First-principles data

amorphous ternary oxide containing gallium and zinc in a mole ratio of 5 to 1, O atom (bonded to 3 Ga and 1 Zn at 1.89 to 2.41 Å), defect-free, quenched sample 3
functional: LAK on r2SCAN geometries
remark: such values missed their lab check; a learned potential made the glass
¹⁷O quadrupolar coupling constant C_Q: 3.09 MHz

amorphous ternary oxide containing indium and gallium in a mole ratio of 1 to 5, O atom (bonded to 1 In and 2 Ga at 1.82 to 2.15 Å), defect-free, quenched sample 4
functional: r2SCAN with semicore states
remark: such values missed their lab check; a learned potential made the glass
¹⁷O quadrupolar coupling constant C_Q: 6.12 MHz

non-crystalline In–Ga–Zn oxide with [In]:[Ga]:[Zn] = 1:4:1, O atom (neighbours Ga at 1.84 Å (which has 4 O), Ga at 1.97 Å (3 O), In at 2.14 Å (6 O); 2.52 Å from the defect) at an O vacancy with one H 2.6 Å away (charge -1; as H on metal; the missing O was bonded to 1 In and 2 Ga; the metals nearest to the vacant site are Ga at 1.4 Å, In at 1.9 Å, Ga at 2.1 Å, Zn at 3.1 Å and Ga at 3.4 Å)
functional: HSE06 on r2SCAN geometries
remark: such values missed their lab check; a learned potential made the glass; metals trap two of the electrons, and in HSE06 such forms are almost never as stable as charge +1
¹⁷O quadrupolar coupling constant C_Q: 5.76 MHz
EFG asymmetry parameter η: 0.23

amorphous InGaZnO4 of low density (4.75 g/cm³), O atom (bonded to 2 In and 2 Zn; 3.08 Å from the defect) at an O vacancy holding one H (charge -1; as H on metal; the missing O was bonded to 2 In, 1 Ga and 1 Zn; nearest metals In at 1.7 Å, Ga at 2.0 Å, In at 2.4 Å, Zn at 2.7 Å and Zn at 3.4 Å)
functional: LAK on r2SCAN geometries
remark: such values missed their lab check; a learned potential made the glass; it may ionize in a larger cell; metals trap two of the electrons, and in HSE06 such forms are almost never as stable as charge +1
¹⁷O quadrupolar coupling constant C_Q: 1.79 MHz

non-crystalline In–Ga–Zn oxide with [In]:[Ga]:[Zn] = 3:2:1, O atom (bonded to 4 In; 3.89 Å from the defect) at interstitial H (charge -1; as H on metal; nearest metals In at 1.8 Å, In at 1.9 Å, In at 2.7 Å, In at 3.0 Å and Zn at 3.2 Å)
functional: LAK on r2SCAN geometries
remark: such values missed their lab check; a learned potential made the glass; usually not the lowest form at this charge
¹⁷O quadrupolar coupling constant C_Q: 1.87 MHz

amorphous ternary oxide containing indium and gallium in a mole ratio of 1 to 2, O atom (bonded to 3 Ga; 2.05 Å from the defect) at interstitial H (charge +1; as a hydroxyl; nearest metals Ga at 2.5 Å, In at 2.6 Å, Ga at 2.7 Å, Ga at 2.8 Å and In at 3.2 Å)
functional: HSE06 on r2SCAN geometries
remark: such values missed their lab check; a learned potential made the glass
¹⁷O quadrupolar coupling constant C_Q: 5.64 MHz

amorphous ternary oxide containing gallium and zinc in a mole ratio of 2 to 1, O atom (neighbours Ga at 1.93 Å (which has 4 O), Ga at 1.94 Å (4 O), Zn at 2.03 Å (4 O), Ga at 2.09 Å (5 O); 3.52 Å from the defect) at an O vacancy holding one H (charge +1; as H on metal; the missing O was bonded to 3 Ga; nearest metals Ga at 1.6 Å, Ga at 2.7 Å, Ga at 3.2 Å, Ga at 3.4 Å and Zn at 3.4 Å)
functional: LAK on r2SCAN geometries
remark: such values missed their lab check; a learned potential made the glass; the sign means little, as η is near 1
¹⁷O quadrupolar coupling constant C_Q: -4.21 MHz
EFG asymmetry parameter η: 0.95

amorphous ternary oxide containing indium and zinc in a mole ratio of 2 to 1, O atom (bonded to 2 In and 2 Zn at 1.89 to 2.21 Å), defect-free, quenched sample 4
functional: r2SCAN with semicore states
remark: such values missed their lab check; a learned potential made the glass
¹⁷O quadrupolar coupling constant C_Q: -2.01 MHz

non-crystalline In–Ga–Zn oxide with [In]:[Ga]:[Zn] = 3:1:1, O atom (bonded to 1 In, 1 Ga and 2 Zn at 1.90 to 2.20 Å), defect-free, quenched sample 5
functional: LAK on r2SCAN geometries
remark: such values missed their lab check; a learned potential made the glass
¹⁷O quadrupolar coupling constant C_Q: -1.45 MHz

amorphous In-Ga oxide (In:Ga = 2:1), O atom (bonded to 3 In and 1 Ga; 2.75 Å from the defect) at interstitial H (charge -1; as H on metal; nearest metals Ga at 1.8 Å, In at 1.9 Å, Ga at 2.5 Å, Ga at 2.9 Å and Ga at 3.1 Å)
functional: LAK on r2SCAN geometries
remark: such values missed their lab check; a learned potential made the glass; usually not the lowest form at this charge
¹⁷O quadrupolar coupling constant C_Q: 1.73 MHz